Computed values

According to GGA-PBEsol, Al4GaScIn2O12 (P1) has a V/N of 11 A^3/atom.